Relaxed structures from a DFT study of Cu on Si's site at the Frank partial of interstitial type in Si (Fd-3m)

They can include metastable forms and reference structures, such as a clean host or a free molecule. Learned potentials proposed many of the starting structures, and made any amorphous part.

The defect in the dipole's cell (CuSi623, charge -1), relaxed in r2SCAN:
624
Lattice="20.0514 -20.3168 -0.0005 20.2121 20.3168 -0.0013 0 0 15.3992" pbc="T T T"
Si 25.353 -12.396 0.017
Si 18.651 -9.758 0.018
Si 14.119 -9.161 0.007
Si 20.901 -9.008 0.036
Si 14.139 -6.769 0.043
Si 25.572 6.789 0.032
Si 18.798 9.02 0.035
Si 25.583 9.182 -0.002
Si 21.047 9.771 0.014
Si 14.33 12.398 0.019
Si 25.372 -10.054 0.051
Si 27.655 -9.526 0.092
Si 27.655 -7.145 0.103
Si 20.936 -6.655 0.071
Si 29.911 -6.554 0.104
Si 23.218 -5.965 0.086
Si 16.375 -5.897 0.064
Si 29.959 -4.158 0.127
Si 23.281 -3.586 0.118
Si 16.393 -3.517 0.113
Si 25.581 -2.887 0.133
Si 11.802 -2.811 0.119
Si 18.674 -2.737 0.118
Si 21.054 2.749 0.114
Si 27.943 2.85 0.105
Si 23.334 3.528 0.1
Si 16.457 3.602 0.131
Si 23.339 5.911 0.056
Si 16.498 5.978 0.093
Si 9.775 6.558 0.126
Si 18.777 6.668 0.071
Si 12.04 7.14 0.112
Si 12.036 9.522 0.092
Si 14.32 10.055 0.054
Si 25.697 -0.468 0.206
Si 18.732 -0.366 0.18
Si 21.014 0.376 0.173
Si 14.169 2.893 0.161
Si 9.755 4.162 0.174
Si 28.029 0.356 0.321
Si 14.179 0.472 0.275
Si 11.915 -0.295 0.426
Si 31.463 1.391 1.435
Si 8.289 -1.336 1.477
Si 6 -1.135 1.604
Si 33.712 -1.131 1.684
Si 5.941 1.126 1.659
Si 33.716 1.138 1.683
Si 3.829 1.954 1.746
Si 37.776 1.976 1.739
Si 22.065 18.352 1.74
Si 19.716 -19.147 1.758
Si 17.547 -15.998 1.845
Si 6.382 -4.763 1.843
Si 8.501 -3.631 1.842
Si 35.823 -1.947 1.769
Si 22.121 16.01 1.839
Si 19.915 19.158 1.762
Si 24.11 -16.063 1.874
Si 19.743 -15.206 1.861
Si 26.439 -13.254 1.942
Si 13.091 -13.192 1.876
Si 19.749 -12.874 1.901
Si 15.269 -12.221 1.894
Si 21.985 -12.145 1.92
Si 15.28 -9.866 1.928
Si 10.811 -9.567 1.895
Si 17.508 -9.012 1.947
Si 10.857 -7.19 1.89
Si 33.333 -4.75 1.911
Si 35.624 -4.249 1.881
Si 31.226 3.661 1.861
Si 6.356 4.737 1.899
Si 33.314 4.806 1.855
Si 28.846 7.223 1.885
Si 22.197 9.031 1.941
Si 28.889 9.6 1.891
Si 24.424 9.891 1.92
Si 17.7 12.155 1.919
Si 24.429 12.249 1.887
Si 19.935 12.884 1.898
Si 26.612 13.228 1.866
Si 19.928 15.216 1.859
Si 28.74 -10.443 2.021
Si 22.013 -9.809 1.958
Si 24.289 -9.181 1.978
Si 30.998 -7.49 2.018
Si 24.319 -6.816 2.009
Si 17.53 -6.651 1.984
Si 26.6 -6.198 2.03
Si 12.981 -6.029 1.971
Si 19.794 -5.876 1.998
Si 12.972 -3.593 2.034
Si 19.836 -3.512 2.035
Si 22.13 -2.783 2.044
Si 15.235 -2.736 2.044
Si 24.501 2.749 2.025
Si 19.895 3.528 2.034
Si 26.753 3.617 2.013
Si 19.922 5.892 1.998
Si 26.73 6.053 1.961
Si 13.108 6.205 2.04
Si 22.185 6.668 1.977
Si 15.389 6.824 2.014
Si 8.692 7.494 2.036
Si 15.409 9.188 1.98
Si 17.684 9.819 1.957
Si 10.953 10.446 2.018
Si 13.253 13.248 1.952
Si 26.66 -3.789 2.057
Si 28.938 -3.134 2.089
Si 22.197 -0.407 2.081
Si 24.493 0.347 2.102
Si 17.585 0.42 2.111
Si 17.605 2.797 2.057
Si 10.79 3.154 2.134
Si 13.071 3.797 2.077
Si 15.314 -0.341 2.17
Si 28.906 -0.688 2.383
Si 10.871 0.716 2.428
Si 8.814 -0.066 3.341
Si 30.928 0.124 3.311
Si 5.019 -1.923 3.551
Si 32.558 -1.57 3.635
Si 7.135 1.595 3.583
Si 34.681 1.944 3.608
Si 20.736 -18.345 3.69
Si 2.861 -1.158 3.657
Si 36.829 -1.144 3.689
Si 2.825 1.155 3.671
Si 36.824 1.17 3.683
Si 18.914 18.354 3.7
Si 20.82 -16.002 3.783
Si 23.039 -15.266 3.802
Si 16.466 -15.225 3.781
Si 23.075 -12.951 3.842
Si 16.433 -12.903 3.816
Si 18.644 -12.097 3.831
Si 11.957 -10.226 3.821
Si 9.708 -6.535 3.805
Si 5.176 -4.212 3.759
Si 9.726 -4.145 3.79
Si 32.257 -3.861 3.823
Si 7.439 3.879 3.822
Si 29.978 4.182 3.784
Si 34.513 4.236 3.769
Si 29.989 6.567 3.803
Si 32.125 7.728 3.801
Si 25.581 9.185 3.849
Si 27.741 10.257 3.816
Si 21.048 12.112 3.826
Si 27.783 12.621 3.797
Si 23.26 12.923 3.808
Si 16.613 12.956 3.845
Si 23.22 15.245 3.769
Si 16.642 15.27 3.806
Si 18.856 16.011 3.784
Si 25.355 -12.394 3.867
Si 25.374 -10.05 3.901
Si 18.653 -9.756 3.868
Si 27.659 -9.521 3.942
Si 14.12 -9.161 3.856
Si 20.901 -9.008 3.886
Si 14.14 -6.769 3.892
Si 20.931 -6.656 3.921
Si 23.211 -5.968 3.936
Si 16.376 -5.896 3.913
Si 23.333 3.527 3.944
Si 23.337 5.91 3.903
Si 16.498 5.977 3.942
Si 18.777 6.668 3.92
Si 25.569 6.792 3.881
Si 18.798 9.02 3.884
Si 12.036 9.523 3.941
Si 21.047 9.771 3.863
Si 14.323 10.048 3.907
Si 14.336 12.389 3.874
Si 27.66 -7.138 3.952
Si 29.923 -6.551 3.958
Si 29.945 -4.152 3.993
Si 23.265 -3.591 3.969
Si 16.394 -3.516 3.96
Si 25.553 -2.883 3.987
Si 11.802 -2.812 3.969
Si 18.676 -2.737 3.964
Si 18.742 -0.365 4.019
Si 21.029 0.376 4.003
Si 21.053 2.749 3.96
Si 27.913 2.834 3.95
Si 14.169 2.892 4.01
Si 16.457 3.601 3.979
Si 9.753 4.161 4.024
Si 9.775 6.557 3.976
Si 12.039 7.14 3.961
Si 25.557 -0.458 4.09
Si 14.179 0.471 4.122
Si 27.815 0.312 4.216
Si 11.915 -0.296 4.274
Si 8.282 -1.336 5.328
Si 31.402 1.362 5.316
Si 5.992 -1.135 5.458
Si 5.93 1.126 5.515
Si 33.685 1.156 5.5
Si 19.746 -19.147 5.626
Si 35.841 -1.943 5.622
Si 33.736 -1.106 5.572
Si 3.814 1.952 5.605
Si 37.817 1.981 5.616
Si 22.073 18.35 5.597
Si 19.925 19.158 5.622
Si 24.107 -16.065 5.725
Si 17.557 -15.993 5.701
Si 19.75 -15.204 5.715
Si 13.081 -13.203 5.723
Si 15.264 -12.229 5.744
Si 10.811 -9.569 5.744
Si 10.858 -7.19 5.739
Si 6.38 -4.761 5.694
Si 33.329 -4.731 5.748
Si 35.624 -4.245 5.727
Si 8.5 -3.631 5.692
Si 31.193 3.656 5.688
Si 6.353 4.737 5.749
Si 33.308 4.788 5.7
Si 28.841 7.223 5.734
Si 28.887 9.601 5.74
Si 24.427 12.252 5.737
Si 19.937 12.883 5.75
Si 26.61 13.23 5.717
Si 19.932 15.215 5.712
Si 22.126 16.009 5.692
Si 26.438 -13.254 5.792
Si 19.753 -12.872 5.753
Si 21.987 -12.145 5.771
Si 15.275 -9.872 5.778
Si 22.012 -9.809 5.808
Si 24.287 -9.183 5.828
Si 17.504 -9.017 5.797
Si 17.524 -6.655 5.835
Si 12.981 -6.03 5.821
Si 19.788 -5.881 5.849
Si 19.921 5.892 5.847
Si 26.724 6.051 5.81
Si 22.183 6.668 5.825
Si 22.196 9.031 5.791
Si 15.411 9.183 5.833
Si 17.685 9.816 5.808
Si 24.422 9.894 5.77
Si 17.703 12.152 5.772
Si 13.252 13.259 5.794
Si 28.74 -10.443 5.871
Si 31 -7.493 5.871
Si 24.313 -6.819 5.859
Si 26.593 -6.201 5.879
Si 26.634 -3.793 5.907
Si 12.973 -3.593 5.883
Si 19.825 -3.517 5.886
Si 22.114 -2.787 5.897
Si 15.236 -2.736 5.893
Si 22.143 -0.41 5.949
Si 24.48 2.749 5.88
Si 17.604 2.796 5.905
Si 19.893 3.527 5.882
Si 26.739 3.612 5.863
Si 13.072 3.796 5.926
Si 13.109 6.203 5.888
Si 15.391 6.821 5.866
Si 8.691 7.494 5.885
Si 10.955 10.443 5.868
Si 28.911 -3.148 5.951
Si 15.317 -0.341 6.015
Si 17.589 0.419 5.954
Si 24.409 0.351 5.984
Si 10.791 3.153 5.983
Si 28.827 -0.706 6.223
Si 10.875 0.715 6.276
Si 8.819 -0.066 7.187
Si 30.861 0.086 7.166
Si 5.013 -1.923 7.408
Si 7.142 1.596 7.428
Si 32.525 -1.579 7.484
Si 2.854 -1.159 7.52
Si 2.816 1.155 7.539
Si 36.797 1.172 7.525
Si 34.646 1.944 7.451
Si 20.725 -18.347 7.571
Si 20.819 -16.004 7.639
Si 16.461 -15.228 7.632
Si 5.175 -4.212 7.611
Si 9.727 -4.146 7.639
Si 36.826 -1.142 7.551
Si 29.967 4.173 7.631
Si 34.504 4.236 7.621
Si 29.987 6.564 7.648
Si 27.783 12.621 7.645
Si 23.219 15.245 7.623
Si 18.854 16.013 7.633
Si 18.912 18.356 7.557
Si 23.038 -15.267 7.654
Si 23.073 -12.953 7.694
Si 16.428 -12.906 7.666
Si 25.353 -12.396 7.718
Si 18.641 -12.1 7.681
Si 11.956 -10.23 7.67
Si 18.65 -9.759 7.719
Si 14.118 -9.164 7.706
Si 20.898 -9.011 7.736
Si 14.138 -6.772 7.742
Si 9.708 -6.536 7.654
Si 32.249 -3.872 7.669
Si 7.44 3.88 7.67
Si 25.564 6.793 7.73
Si 32.123 7.722 7.651
Si 18.799 9.019 7.736
Si 25.58 9.186 7.697
Si 21.047 9.77 7.715
Si 27.739 10.258 7.664
Si 21.047 12.112 7.679
Si 14.335 12.397 7.719
Si 23.259 12.923 7.66
Si 16.613 12.959 7.694
Si 16.639 15.273 7.655
Si 25.372 -10.052 7.751
Si 27.657 -9.524 7.792
Si 27.656 -7.142 7.802
Si 20.927 -6.66 7.771
Si 29.919 -6.559 7.81
Si 23.205 -5.972 7.787
Si 16.373 -5.899 7.764
Si 29.937 -4.162 7.845
Si 23.252 -3.596 7.821
Si 16.39 -3.518 7.812
Si 25.537 -2.888 7.84
Si 11.803 -2.812 7.819
Si 18.67 -2.739 7.817
Si 21.043 2.749 7.812
Si 27.899 2.829 7.798
Si 23.32 3.531 7.797
Si 16.459 3.599 7.83
Si 23.332 5.913 7.755
Si 16.499 5.975 7.793
Si 9.776 6.557 7.825
Si 18.778 6.666 7.771
Si 12.041 7.138 7.809
Si 12.038 9.519 7.789
Si 14.322 10.053 7.753
Si 25.525 -0.464 7.939
Si 18.72 -0.367 7.876
Si 20.995 0.376 7.867
Si 14.17 2.892 7.86
Si 9.755 4.161 7.873
Si 14.185 0.471 7.972
Si 11.92 -0.296 8.123
Si 27.781 0.303 8.069
Si 31.372 1.361 9.148
Si 8.292 -1.336 9.175
Si 6.004 -1.135 9.305
Si 33.652 1.156 9.349
Si 33.698 -1.106 9.434
Si 5.947 1.126 9.362
Si 19.687 -19.147 9.492
Si 6.383 -4.763 9.544
Si 8.502 -3.631 9.541
Si 35.811 -1.939 9.475
Si 3.836 1.954 9.452
Si 37.737 1.971 9.495
Si 31.183 3.654 9.534
Si 22.12 16.011 9.543
Si 22.053 18.353 9.457
Si 19.897 19.158 9.491
Si 24.111 -16.063 9.576
Si 17.541 -16.002 9.557
Si 19.739 -15.21 9.567
Si 26.439 -13.254 9.642
Si 13.078 -13.209 9.576
Si 19.745 -12.878 9.604
Si 15.26 -12.233 9.595
Si 21.981 -12.15 9.621
Si 15.273 -9.875 9.629
Si 10.81 -9.571 9.593
Si 17.502 -9.019 9.647
Si 10.857 -7.192 9.589
Si 33.327 -4.733 9.598
Si 35.619 -4.243 9.576
Si 6.357 4.737 9.599
Si 33.302 4.781 9.556
Si 28.84 7.221 9.581
Si 22.196 9.03 9.642
Si 28.886 9.599 9.587
Si 24.424 9.892 9.621
Si 17.699 12.156 9.624
Si 24.429 12.249 9.587
Si 19.934 12.885 9.601
Si 26.612 13.229 9.567
Si 13.251 13.257 9.642
Si 19.926 15.218 9.564
Si 28.74 -10.445 9.72
Si 22.008 -9.814 9.658
Si 24.283 -9.187 9.678
Si 31.002 -7.503 9.718
Si 24.309 -6.824 9.708
Si 17.523 -6.657 9.685
Si 26.589 -6.208 9.729
Si 12.981 -6.03 9.671
Si 19.786 -5.883 9.7
Si 12.972 -3.594 9.734
Si 19.822 -3.519 9.738
Si 15.235 -2.736 9.745
Si 24.472 2.749 9.728
Si 19.893 3.527 9.738
Si 26.727 3.617 9.71
Si 19.921 5.891 9.699
Si 26.72 6.053 9.656
Si 13.109 6.204 9.739
Si 22.184 6.667 9.679
Si 15.39 6.823 9.714
Si 8.692 7.493 9.735
Si 15.41 9.186 9.68
Si 17.684 9.819 9.659
Si 10.956 10.437 9.716
Si 26.628 -3.801 9.754
Si 28.902 -3.156 9.797
Si 22.111 -2.789 9.751
Si 22.131 -0.411 9.8
Si 17.585 0.42 9.815
Si 24.393 0.35 9.836
Si 17.604 2.796 9.759
Si 10.792 3.153 9.832
Si 13.073 3.797 9.776
Si 15.315 -0.341 9.871
Si 28.814 -0.712 10.049
Si 10.878 0.716 10.125
Si 8.823 -0.068 11.037
Si 30.825 0.105 11.006
Si 5.024 -1.924 11.251
Si 7.148 1.595 11.281
Si 20.741 -18.346 11.398
Si 32.486 -1.572 11.357
Si 2.868 -1.159 11.36
Si 36.758 -1.146 11.43
Si 2.829 1.154 11.373
Si 36.686 1.167 11.41
Si 34.491 1.9 11.382
Si 18.862 18.361 11.419
Si 20.821 -16.004 11.486
Si 23.038 -15.266 11.503
Si 16.439 -15.244 11.484
Si 23.073 -12.953 11.543
Si 16.416 -12.919 11.518
Si 18.631 -12.108 11.532
Si 11.956 -10.23 11.52
Si 9.708 -6.536 11.504
Si 5.177 -4.213 11.459
Si 9.727 -4.146 11.489
Si 32.245 -3.874 11.515
Si 7.442 3.88 11.521
Si 29.958 4.176 11.477
Si 34.479 4.206 11.483
Si 29.987 6.564 11.495
Si 32.121 7.723 11.501
Si 25.582 9.183 11.548
Si 27.742 10.254 11.515
Si 21.048 12.112 11.527
Si 27.784 12.619 11.495
Si 23.26 12.922 11.509
Si 16.606 12.963 11.546
Si 23.22 15.244 11.471
Si 16.629 15.28 11.511
Si 18.844 16.015 11.485
Si 25.353 -12.396 11.567
Si 25.372 -10.054 11.601
Si 18.645 -9.765 11.569
Si 27.656 -9.527 11.641
Si 14.117 -9.163 11.556
Si 20.895 -9.015 11.586
Si 14.138 -6.771 11.593
Si 20.926 -6.663 11.621
Si 23.205 -5.975 11.637
Si 16.374 -5.898 11.615
Si 27.893 2.834 11.636
Si 23.337 5.911 11.608
Si 16.498 5.977 11.643
Si 18.778 6.667 11.621
Si 25.569 6.79 11.584
Si 18.798 9.019 11.585
Si 12.037 9.52 11.641
Si 21.047 9.771 11.564
Si 14.321 10.052 11.603
Si 14.33 12.396 11.57
Si 27.657 -7.146 11.65
Si 29.921 -6.575 11.653
Si 29.94 -4.187 11.678
Si 23.255 -3.599 11.672
Si 16.391 -3.517 11.663
Si 25.542 -2.895 11.691
Si 11.802 -2.812 11.669
Si 18.672 -2.738 11.67
Si 18.73 -0.366 11.734
Si 21.012 0.376 11.731
Si 21.051 2.749 11.667
Si 14.169 2.893 11.711
Si 23.33 3.528 11.655
Si 16.457 3.601 11.681
Si 9.756 4.161 11.723
Si 9.776 6.558 11.675
Si 12.041 7.139 11.66
Si 25.517 -0.475 11.777
Si 14.181 0.471 11.824
Si 27.758 0.313 11.883
Si 11.918 -0.296 11.975
Si 8.292 -1.337 13.026
Si 31.057 1.255 13.118
Si 6.003 -1.135 13.154
Si 5.944 1.126 13.21
Si 19.718 -19.149 13.312
Si 33.409 1.113 13.284
Si 3.832 1.954 13.297
Si 37.779 1.972 13.3
Si 22.069 18.349 13.291
Si 19.919 19.157 13.317
Si 24.111 -16.064 13.424
Si 17.547 -16.002 13.4
Si 19.742 -15.207 13.413
Si 13.065 -13.221 13.427
Si 15.25 -12.239 13.445
Si 10.811 -9.569 13.443
Si 10.857 -7.191 13.439
Si 6.382 -4.764 13.393
Si 35.604 -4.234 13.429
Si 8.502 -3.632 13.391
Si 35.706 -1.919 13.352
Si 33.547 -1.144 13.387
Si 31.139 3.603 13.381
Si 6.356 4.737 13.449
Si 33.268 4.763 13.403
Si 28.85 7.218 13.436
Si 28.89 9.596 13.439
Si 24.429 12.249 13.437
Si 19.934 12.885 13.448
Si 26.612 13.228 13.416
Si 19.926 15.217 13.41
Si 22.121 16.008 13.39
Si 26.439 -13.255 13.491
Si 19.748 -12.875 13.451
Si 21.984 -12.146 13.47
Si 15.271 -9.878 13.478
Si 22.013 -9.809 13.507
Si 24.289 -9.181 13.528
Si 17.5 -9.02 13.497
Si 17.524 -6.657 13.535
Si 12.981 -6.029 13.521
Si 33.318 -4.736 13.453
Si 19.922 5.892 13.549
Si 26.732 6.05 13.509
Si 22.184 6.668 13.529
Si 22.197 9.031 13.492
Si 15.409 9.188 13.53
Si 17.684 9.818 13.507
Si 24.424 9.891 13.471
Si 17.7 12.154 13.47
Si 13.244 13.257 13.492
Si 28.739 -10.446 13.571
Si 30.995 -7.5 13.573
Si 24.321 -6.815 13.557
Si 26.604 -6.198 13.578
Si 19.789 -5.881 13.55
Si 26.669 -3.786 13.599
Si 12.972 -3.593 13.584
Si 19.829 -3.516 13.589
Si 28.956 -3.13 13.608
Si 22.121 -2.787 13.602
Si 15.235 -2.736 13.595
Si 24.497 2.746 13.584
Si 17.604 2.797 13.609
Si 19.894 3.528 13.588
Si 26.755 3.613 13.571
Si 13.072 3.797 13.626
Si 13.108 6.205 13.589
Si 15.389 6.824 13.564
Si 8.691 7.492 13.585
Si 10.953 10.439 13.568
Si 29.002 -0.658 13.732
Si 22.169 -0.409 13.662
Si 15.314 -0.34 13.721
Si 24.451 0.345 13.706
Si 17.584 0.42 13.665
Si 10.792 3.154 13.683
Si 10.875 0.717 13.976
Si 8.821 -0.067 14.888
Si 5.021 -1.924 15.1
Cu 30.658 0.104 15.09
Si 7.145 1.596 15.129
Si 34.585 1.924 15.128
Si 20.737 -18.346 15.24
Si 2.864 -1.159 15.206
Si 36.806 -1.147 15.235
Si 2.826 1.154 15.22
Si 36.753 1.168 15.201
Si 18.897 18.356 15.24
Si 20.821 -16.004 15.332
Si 16.445 -15.235 15.325
Si 5.176 -4.213 15.308
Si 9.727 -4.146 15.339
Si 32.282 -1.572 15.308
Si 34.487 4.22 15.314
Si 27.784 12.619 15.345
Si 23.22 15.244 15.319
Si 18.847 16.013 15.33
Si 23.038 -15.266 15.351
Si 23.073 -12.953 15.391
Si 16.424 -12.911 15.363
Si 18.637 -12.101 15.379
Si 11.958 -10.226 15.37
Si 9.708 -6.536 15.354
Si 32.274 -3.881 15.393
Si 7.441 3.88 15.37
Si 29.997 4.185 15.355
Si 29.998 6.567 15.354
Si 32.124 7.73 15.355
Si 27.743 10.254 15.365
Si 21.047 12.112 15.376
Si 23.26 12.922 15.358
Si 16.608 12.961 15.391
Si 16.631 15.275 15.351
